Crystal, Space group, Case, Method, Result
tetragonal NiHfP2, P4/nmm, "Al atom occupying a Ni lattice site, 1 in 8", r2SCAN, electronic DOS in a window of about ±0.4 eV centered on the Fermi energy 0.297 states/eV per atom
monoclinic Zr7TaC4N4, Pm, -, PBEsol, electronic DOS in a window of about ±0.4 eV centered on the Fermi energy 0.321 states/eV per atom; Hill shear modulus 153.4 GPa; polycrystalline Young's modulus (Hill) 383.6 GPa; Poisson's ratio (Hill) 0.250